GaAl3SbAs3 (Pmm2, No. 25) / GGA-PBEsol / longitudinal wave speed cL in a polycrystal: 5.215 km/s / isotropic aggregate VS: 2.956 km/s / Debye temperature derived from elastic moduli: 338.2 K
Zn3NF3 (Pm-3m, No. 221) / PET-MAD-S 1.6 (machine-learned potential) / longitudinal wave speed cL in a polycrystal: 6.099 km/s / isotropic aggregate VS: 3.180 km/s / Debye temperature derived from elastic moduli: 477.2 K
LiPd2H (Fd-3m, No. 227) / MACE-MPA-0 (machine-learned potential) / longitudinal wave speed cL in a polycrystal: 3.456 km/s / isotropic aggregate VS: 1.020 km/s / Debye temperature derived from elastic moduli: 138.5 K
ScPtAs (F-43m, No. 216) / DFT-LDA / longitudinal wave speed cL in a polycrystal: 4.670 km/s / isotropic aggregate VS: 2.316 km/s / Debye temperature derived from elastic moduli: 293.2 K
Mn2IrGe (P4/mmm, No. 123) / GGA-PBEsol / longitudinal wave speed cL in a polycrystal: 5.472 km/s / isotropic aggregate VS: 2.909 km/s / Debye temperature derived from elastic moduli: 413.2 K
Be2TeSe (Cmmm, No. 65) / GGA-PBEsol / longitudinal wave speed cL in a polycrystal: 4.739 km/s / isotropic aggregate VS: 2.577 km/s / Debye temperature derived from elastic moduli: 313.8 K
Mn3Ru (Pm-3m, No. 221) / PET-OMat-S (machine-learned potential) / longitudinal wave speed cL in a polycrystal: 4.982 km/s / isotropic aggregate VS: 2.732 km/s / Debye temperature derived from elastic moduli: 393.5 K
CsNa2Bi (Fm-3m, No. 225) / PET-OMat-S (machine-learned potential) / longitudinal wave speed cL in a polycrystal: 2.252 km/s / isotropic aggregate VS: 1.156 km/s / Debye temperature derived from elastic moduli: 117.0 K
Mn2Au3Cu (P4/mmm, No. 123) / GGA-PBEsol / longitudinal wave speed cL in a polycrystal: 3.860 km/s / isotropic aggregate VS: 1.810 km/s / Debye temperature derived from elastic moduli: 246.1 K
Ga2AlN2P (Cm, No. 8) / r2SCAN meta-GGA / longitudinal wave speed cL in a polycrystal: 7.621 km/s / isotropic aggregate VS: 4.401 km/s / Debye temperature derived from elastic moduli: 609.3 K
CdAlInSeTe3 (P1, No. 1) / GGA-PBEsol / longitudinal wave speed cL in a polycrystal: 3.056 km/s / isotropic aggregate VS: 1.730 km/s / Debye temperature derived from elastic moduli: 181.7 K
AuNi3 (Pm-3m) / EAM (force field) / longitudinal wave speed cL in a polycrystal: 4.116 km/s / isotropic aggregate VS: 1.992 km/s / Debye temperature derived from elastic moduli: 288.2 K
MgSc2InN (P4/mmm, No. 123) / GGA-PBEsol / longitudinal wave speed cL in a polycrystal: 6.609 km/s / isotropic aggregate VS: 4.082 km/s / Debye temperature derived from elastic moduli: 522.5 K
Si6C3SnGe2 (Fmm2, No. 42) / PET-MAD-S 1.6 (machine-learned potential) / longitudinal wave speed cL in a polycrystal: 7.034 km/s / isotropic aggregate VS: 4.009 km/s / Debye temperature derived from elastic moduli: 515.8 K
WNiB (Cmcm, No. 63) / GGA-PBEsol / longitudinal wave speed cL in a polycrystal: 6.181 km/s / isotropic aggregate VS: 3.403 km/s / Debye temperature derived from elastic moduli: 518.7 K
Ca6SnS8 (Fm-3m, No. 225) / PET-OMat-S (machine-learned potential) / longitudinal wave speed cL in a polycrystal: 5.804 km/s / isotropic aggregate VS: 3.430 km/s / Debye temperature derived from elastic moduli: 388.7 K